{"formula": "TiN(111) terminated by a full O overlayer where the next N plane would sit, with one H per three O", "case": "bis(acetylacetonato)dioxomolybdenum adsorbed, 1.62 nm² cell", "xc": "r²SCAN+rVV10", "remark": "not checked against measurements; includes a rearrangement of the surface", "energy of molecular adsorption, with negative values meaning bound [eV]": -1.76}
{"formula": "clean Ru(0001) surface", "case": "HfCl4 adsorbed on a full inhibitor layer of octylphosphonic acid (bound by OctPO3H2 → PC8H18O3* + ½ H2; 5.7 per nm²), less one molecule per cell,, 1.57 nm² cell", "xc": "r²SCAN+rVV10", "remark": "not checked against measurements; the adsorbed precursor has a lower state, perhaps behind a barrier; the reference layer relaxed to a lower form", "energy of molecular adsorption, with negative values meaning bound [eV]": -0.52}
{"formula": "clean Cu(111) surface", "case": "TiI4 adsorbed on a full inhibitor layer of aniline (bound by aniline → C6H6N* + ½ H2; 5.4 per nm²), 1.48 nm² cell", "xc": "rev-vdW-DF2//r²SCAN+rVV10", "remark": "not checked against measurements", "energy of molecular adsorption, with negative values meaning bound [eV]": -0.45}
{"formula": "clean Pt(111) surface", "case": "MoO2Cl2 adsorbed on a full inhibitor layer of acetic acid (bound by AcOH → C2H3O2* + ½ H2; 7.2 per nm²), less one molecule per cell,, 1.67 nm² cell", "xc": "rev-vdW-DF2//r²SCAN+rVV10", "remark": "not checked against measurements", "energy of molecular adsorption, with negative values meaning bound [eV]": -0.59}
{"formula": "clean Mo(110) surface", "case": "H2 adsorbed on a full inhibitor layer of (diethylamino)trimethylsilane (bound by SiMe3(NEt2) → C4H10N* + SiC3H9*; 1.3 per nm²), 1.54 nm² cell", "xc": "RPBE//r²SCAN+rVV10", "remark": "r2SCAN+rVV10 missed its lab check on layers' densities and losses", "energy of molecular adsorption, with negative values meaning bound [eV]": 0.18}
{"formula": "clean Co(0001) surface", "case": "tricarbonyl(cycloheptatriene)molybdenum adsorbed, 0.84 nm² cell", "xc": "rev-vdW-DF2//r²SCAN+rVV10", "remark": "this method missed its lab check on desorption", "energy of molecular adsorption, with negative values meaning bound [eV]": -2.65}
{"formula": "clean W(110) surface", "case": "tetrakis(dimethylamido)hafnium adsorbed on a full inhibitor layer of acetone (bound by acetone → C3H5O* + ½ H2; 4.7 per nm²), less one molecule per cell,, 1.48 nm² cell", "xc": "optB88-vdW//r²SCAN+rVV10", "remark": "not checked against measurements", "energy of molecular adsorption, with negative values meaning bound [eV]": -1.10}
{"formula": "amorphous Al2O3 with 7.2 OH per nm²", "case": "bis(acetylacetonato)dioxomolybdenum adsorbed on a full inhibitor layer of bis(dimethylamino)dimethylsilane (bound by SiMe2(NMe2)2 + H* → SiC4H12N* + C2H7N; 1.8 per nm²), less one molecule per cell,, 1.11 nm² cell", "xc": "r²SCAN+rVV10", "remark": "not checked against measurements; crowded by its periodic images; one patch of a glass that a learned potential made; the slab has a lower form", "energy of molecular adsorption, with negative values meaning bound [eV]": -2.00}